First-principles data

According to r²SCAN+U shifted to the HSE06 gap, Fe5O(PO4)3 (space group P21/m) has a static refractive index n(0) of 1.81, a clamped-ion dielectric permittivity ε(∞) of 3.26, a n(589 nm) of 1.85, a long-wavelength Δn of 0.067, an optical birefringence at 589 nm of 0.106 and an E$_{onset}$ (direct absorption, α = 1/μm) of 1.82 eV.
At the r²SCAN+U level, Mn$_3$Zn$_2$MgO$_8$ (space group P1) shows a magnetization M of 0.0 Bohr magnetons per atom.
According to r2SCAN, ordered LiMg$_{0.5}$Zn$_{0.5}$As (space group P-4m2) has a conduction-band effective mass of 0.28 m_0.
According to r²SCAN+rVV10, C$_{11}$H$_{17}$N$_5$S$_2$ (space group P-1) has a per-atom electron population of the occupied S(3p) states of 3.8 and a normalized first moment of the occupied S 3p projected density of states about the VBM of -2.83 eV.
At the r2SCAN level, In$_2$ScNaF$_6$ (space group R3m) shows a shortest Sc–F distance of 2.02 Å, a shortest Na–F distance of 2.26 Å and a shortest In–F distance of 2.55 Å.
At the r2SCAN level, CuRhMg$_4$ (space group I422) (remark: metallic, and in good metals electrons carry most of the heat) shows a B/G of 1.89, a compressional wave velocity of 5.35 km s⁻¹, a transverse acoustic velocity of 2.98 km s⁻¹, a Debye-averaged speed of sound of 3.32 km s⁻¹, a θ$_{Debye}$ of 377 K and a lower limit of lattice thermal conductivity of 0.92 W/(m·K).
According to r2SCAN, SnAs$_2$Se$_4$ (space group Cmcm) has a volume of 25 Å3/atom.
According to r²SCAN+rVV10, SnPuNa$_2$Te$_4$ (space group P2/m) has a Sn-site V$_{zz}$ of 1.90 ×10²¹ V/m² and an electric field gradient asymmetry η at the tin nucleus of 0.13.